DFT results

| compound | space group | case | functional | result |
|---|---|---|---|---|
| RuSn$_{4}$ | P3$_{1}$21 | - | DFT (PBEsol) | elastic constant C33 163.8 GPa; elastic constant C44 46.98 GPa; Poisson's ratio (Hill average) 0.309; longitudinal speed of sound in a polycrystal 4.016 km/s; transverse speed of sound in a polycrystal 2.112 km/s; elastic Debye temperature 248.6 K |
| Ti$_{3}$S$_{5}$Te | P31m | using the Hf$_{3}$S$_{5}$Te cell parameters | rev-vdW-DF2 | elastic constant C33 7.22 GPa; elastic constant C44 6.68 GPa; Poisson's ratio (Hill average) 0.074 |
| BaAl$_{2}$TiO$_{6}$ | R-3 | - | DFT (PBEsol) | elastic constant C33 204.9 GPa; elastic constant C44 23.84 GPa; median energy of the optical transitions 7.965 eV; Poisson's ratio (Hill average) 0.295; longitudinal speed of sound in a polycrystal 6.789 km/s; transverse speed of sound in a polycrystal 3.660 km/s |
| Sr4Au3Sb | I4/mmm | - | DFT (PBEsol) | elastic constant C33 72.80 GPa; elastic constant C44 21.80 GPa; Poisson's ratio (Hill average) 0.288; longitudinal speed of sound in a polycrystal 3.040 km/s; transverse speed of sound in a polycrystal 1.659 km/s; elastic Debye temperature 181.5 K |